Hf2Cu3 (I4/mmm) by r²SCAN → PDOS(EF) of hafnium 5d orbitals per eV per atom of Hf 0.85, PDOS(EF) of copper 3d orbitals per eV per atom of Cu 0.097
Zn2Ca (Imma, #74) by r²SCAN → PDOS(EF) of calcium 3d orbitals per eV per atom of Ca 0.59, PDOS(EF) of zinc 3d orbitals per eV per atom of Zn 0.005
GaCu2YGe (P4/nmm, #129) by r²SCAN → PDOS(EF) of yttrium 4d orbitals per eV per atom of Y 0.53, PDOS(EF) of copper 3d orbitals per eV per atom of Cu 0.11, PDOS(EF) of gallium 4s orbitals per eV per atom of Ga 0.034, PDOS(EF) of gallium 4p orbitals per eV per atom of Ga 0.27, PDOS(EF) of germanium 4s orbitals per eV per atom of Ge 0.020, PDOS(EF) of germanium 4p orbitals per eV per atom of Ge 0.33
Sn4Cu3IrSr2 (P-4m2, #115) by r²SCAN → PDOS(EF) of strontium 4d orbitals per eV per atom of Sr 0.43, PDOS(EF) of iridium 5d orbitals per eV per atom of Ir 0.98, PDOS(EF) of copper 3d orbitals per eV per atom of Cu 0.11, PDOS(EF) of tin 5s orbitals per eV per atom of Sn 0.055, PDOS(EF) of tin 5p orbitals per eV per atom of Sn 0.44
ZnMg3Ca (P21/m, #11) by r²SCAN → PDOS(EF) of calcium 3d orbitals per eV per atom of Ca 0.68, PDOS(EF) of zinc 3d orbitals per eV per atom of Zn 0.004
La3BaSe4 (Cmmm, #65) by r²SCAN+rVV10 → PDOS(EF) of barium 5d orbitals per eV per atom of Ba 0.43, PDOS(EF) of lanthanum 5d orbitals per eV per atom of La 0.80, PDOS(EF) of lanthanum 4f orbitals per eV per atom of La 0.19, PDOS(EF) of selenium 4p orbitals per eV per atom of Se 0.055
Ti5Zr (C2/c, #15) by r²SCAN → PDOS(EF) of zirconium 4d orbitals per eV per atom of Zr 0.50, PDOS(EF) of titanium 3d orbitals per eV per atom of Ti 0.70
YCo2GeP (I4mm) by r²SCAN → PDOS(EF) of yttrium 4d orbitals per eV per atom of Y 0.41, PDOS(EF) of cobalt 3d orbitals per eV per atom of Co 0.58, PDOS(EF) of germanium 4s orbitals per eV per atom of Ge 0.028, PDOS(EF) of germanium 4p orbitals per eV per atom of Ge 0.20, PDOS(EF) of phosphorus 3p orbitals per eV per atom of P 0.14
CuMoTiZr (F-43m, #216) by r²SCAN → PDOS(EF) of zirconium 4d orbitals per eV per atom of Zr 0.76, PDOS(EF) of titanium 3d orbitals per eV per atom of Ti 0.96, PDOS(EF) of molybdenum 4d orbitals per eV per atom of Mo 0.52, PDOS(EF) of copper 3d orbitals per eV per atom of Cu 0.17
Zr5Al2C3 (R-3m) by r²SCAN → PDOS(EF) of zirconium 4d orbitals per eV per atom of Zr 0.40, PDOS(EF) of aluminum 3p orbitals per eV per atom of Al 0.17, PDOS(EF) of carbon 2p orbitals per eV per atom of C 0.040
Y4Bi2PTe (P2/m) by r²SCAN+rVV10 → PDOS(EF) of yttrium 4d orbitals per eV per atom of Y 0.42, PDOS(EF) of bismuth 6s orbitals per eV per atom of Bi 0.003, PDOS(EF) of bismuth 6p orbitals per eV per atom of Bi 0.098, PDOS(EF) of phosphorus 3p orbitals per eV per atom of P 0.054, PDOS(EF) of tellurium 5s orbitals per eV per atom of Te 0.005, PDOS(EF) of tellurium 5p orbitals per eV per atom of Te 0.054
Al5RhLa (P4/mmm, #123) by r²SCAN → PDOS(EF) of lanthanum 5d orbitals per eV per atom of La 0.38, PDOS(EF) of lanthanum 4f orbitals per eV per atom of La 0.071, PDOS(EF) of rhodium 4d orbitals per eV per atom of Rh 0.21, PDOS(EF) of aluminum 3p orbitals per eV per atom of Al 0.19
NpPaCs2S4 (P2/m, #10) by r²SCAN+rVV10 → PDOS(EF) of protactinium 6d orbitals per eV per atom of Pa 0.38, PDOS(EF) of protactinium 5f orbitals per eV per atom of Pa 1.38, PDOS(EF) of neptunium 6d orbitals per eV per atom of Np 0.53, PDOS(EF) of neptunium 5f orbitals per eV per atom of Np 0.27, PDOS(EF) of sulfur 3p orbitals per eV per atom of S 0.034
BaRuIn2Ga (P4/mmm) by r²SCAN → PDOS(EF) of barium 5d orbitals per eV per atom of Ba 1.21, PDOS(EF) of ruthenium 4d orbitals per eV per atom of Ru 1.02, PDOS(EF) of indium 5s orbitals per eV per atom of In 0.006, PDOS(EF) of indium 5p orbitals per eV per atom of In 0.35, PDOS(EF) of gallium 4s orbitals per eV per atom of Ga 0.005, PDOS(EF) of gallium 4p orbitals per eV per atom of Ga 0.25
Ga3InZn4La2 (P-4m2, #115) by r²SCAN → PDOS(EF) of gallium 4p orbitals per eV per atom of Ga 0.29
Co2As (dicobalt arsenide) (P-62m, #189) by r²SCAN → PDOS(EF) of cobalt 3d orbitals per eV per atom of Co 0.35, PDOS(EF) of arsenic 4s orbitals per eV per atom of As 0.018, PDOS(EF) of arsenic 4p orbitals per eV per atom of As 0.094
Co8YLa3P8 (P4/mmm, #123) by r²SCAN → PDOS(EF) of lanthanum 5d orbitals per eV per atom of La 0.57, PDOS(EF) of lanthanum 4f orbitals per eV per atom of La 0.11, PDOS(EF) of yttrium 4d orbitals per eV per atom of Y 0.35, PDOS(EF) of cobalt 3d orbitals per eV per atom of Co 0.59, PDOS(EF) of phosphorus 3p orbitals per eV per atom of P 0.25
AuPdRh2Ba6 (R3, #146) by r²SCAN → PDOS(EF) of barium 5d orbitals per eV per atom of Ba 0.65, PDOS(EF) of rhodium 4d orbitals per eV per atom of Rh 0.20, PDOS(EF) of palladium 4d orbitals per eV per atom of Pd 0.058, PDOS(EF) of gold 5d orbitals per eV per atom of Au 0.024
Ta3Nb2Au2 (P-1) by r²SCAN → PDOS(EF) of tantalum 5d orbitals per eV per atom of Ta 0.85, PDOS(EF) of niobium 4d orbitals per eV per atom of Nb 0.74, PDOS(EF) of gold 5d orbitals per eV per atom of Au 0.18
Ga2Ti4CO (P-3m1, #164) by r²SCAN → PDOS(EF) of titanium 3d orbitals per eV per atom of Ti 0.66, PDOS(EF) of gallium 4s orbitals per eV per atom of Ga 0.010, PDOS(EF) of gallium 4p orbitals per eV per atom of Ga 0.11, PDOS(EF) of carbon 2p orbitals per eV per atom of C 0.023, PDOS(EF) of oxygen 2p orbitals per eV per atom of O 0.090
Sn3Hf4Sc2N3 (C2/c, #15) by r²SCAN → PDOS(EF) of scandium 3d orbitals per eV per atom of Sc 0.46, PDOS(EF) of hafnium 5d orbitals per eV per atom of Hf 0.52, PDOS(EF) of tin 5s orbitals per eV per atom of Sn 0.032, PDOS(EF) of tin 5p orbitals per eV per atom of Sn 0.22, PDOS(EF) of nitrogen 2p orbitals per eV per atom of N 0.064
ScMg2Bi (P4/mmm) by r²SCAN → PDOS(EF) of scandium 3d orbitals per eV per atom of Sc 1.43, PDOS(EF) of bismuth 6s orbitals per eV per atom of Bi 0.053, PDOS(EF) of bismuth 6p orbitals per eV per atom of Bi 0.19
GaPt2Ti3 (P4/mmm, #123) by r²SCAN → PDOS(EF) of titanium 3d orbitals per eV per atom of Ti 0.81, PDOS(EF) of platinum 5d orbitals per eV per atom of Pt 0.22, PDOS(EF) of gallium 4s orbitals per eV per atom of Ga 0.029, PDOS(EF) of gallium 4p orbitals per eV per atom of Ga 0.12
FeCrY2 (R3m, #160) by r²SCAN → PDOS(EF) of yttrium 4d orbitals per eV per atom of Y 0.91, PDOS(EF) of chromium 3d orbitals per eV per atom of Cr 0.59, PDOS(EF) of iron 3d orbitals per eV per atom of Fe 0.63
Mg2Ni2Zn (Immm) by r²SCAN → PDOS(EF) of nickel 3d orbitals per eV per atom of Ni 0.47, PDOS(EF) of zinc 3d orbitals per eV per atom of Zn 0.012
Rh5V2Ti (Pbam, #55) by r²SCAN → PDOS(EF) of titanium 3d orbitals per eV per atom of Ti 0.44, PDOS(EF) of vanadium 3d orbitals per eV per atom of V 1.69, PDOS(EF) of rhodium 4d orbitals per eV per atom of Rh 0.55
Ga5Rh3La2 (Ibam, #72) by r²SCAN → PDOS(EF) of lanthanum 5d orbitals per eV per atom of La 0.59, PDOS(EF) of lanthanum 4f orbitals per eV per atom of La 0.070, PDOS(EF) of rhodium 4d orbitals per eV per atom of Rh 0.39, PDOS(EF) of gallium 4s orbitals per eV per atom of Ga 0.040, PDOS(EF) of gallium 4p orbitals per eV per atom of Ga 0.33
InPt3Mg2La3 (Amm2, #38) by r²SCAN → PDOS(EF) of lanthanum 5d orbitals per eV per atom of La 0.93, PDOS(EF) of lanthanum 4f orbitals per eV per atom of La 0.13, PDOS(EF) of platinum 5d orbitals per eV per atom of Pt 0.17, PDOS(EF) of indium 5s orbitals per eV per atom of In 0.050, PDOS(EF) of indium 5p orbitals per eV per atom of In 0.93
Cu4AgAl3 (Pmma) by r²SCAN → PDOS(EF) of copper 3d orbitals per eV per atom of Cu 0.069, PDOS(EF) of silver 4d orbitals per eV per atom of Ag 0.046, PDOS(EF) of aluminum 3p orbitals per eV per atom of Al 0.28
YZrIn2 (Cmmm) by r²SCAN → PDOS(EF) of yttrium 4d orbitals per eV per atom of Y 0.57, PDOS(EF) of zirconium 4d orbitals per eV per atom of Zr 1.12, PDOS(EF) of indium 5s orbitals per eV per atom of In 0.038, PDOS(EF) of indium 5p orbitals per eV per atom of In 0.23
Sr2MgAu2 (Immm) by r²SCAN → PDOS(EF) of strontium 4d orbitals per eV per atom of Sr 0.52, PDOS(EF) of gold 5d orbitals per eV per atom of Au 0.042
In2PtHf6 (P-62m, #189) by r²SCAN → PDOS(EF) of hafnium 5d orbitals per eV per atom of Hf 0.89, PDOS(EF) of platinum 5d orbitals per eV per atom of Pt 0.17, PDOS(EF) of indium 5s orbitals per eV per atom of In 0.015, PDOS(EF) of indium 5p orbitals per eV per atom of In 0.19